Simulation summary

Formula  Symmetry  Functional  Remark  Mean electron mass [m_e]
Sn₄TiS₄Se₆  #156  rVV10  doubtful: the gap is so narrow that the bands may be inverted  0.59
Cu2ZnSiSe2Te2  C2  GGA-PBEsol  -  0.06
Cd₃NCl₂I  #6  HSE  -  0.23
CsKMnF₂Cl₄  #119  r²SCAN+rVV10  -  1.04
Li₂Ag₂TiSe₄  #21  r²SCAN+rVV10  -  1.39
LuGe₂TaO₈  #82  GGA-PBEsol  -  1.18
KRbLi₂I₄  #38  TASK  doubtful  0.39
Mg2Pb5S4Se3  R3m  BEEF-vdW  -  0.29
CaPb₄Se₄S  #87  r²SCAN  -  0.25
RbCsMgBr3Cl  Imm2  GGA-PBEsol  -  0.36
FrTl₂NbSe₄  #121  r²SCAN+D3(BJ)-ATM  doubtful  1.10
TlBr₂I  #194  r²SCAN  -  0.86
CdHg₂BeTe₄  #82  r²SCAN  -  0.07
SrGa2Se2Te2  Cccm  TASK  -  0.35
Rb₂TeO₂F₄  #12  GGA-PBEsol  -  0.81
LaScCu₂O₄  #164  GGA-PBEsol  -  0.99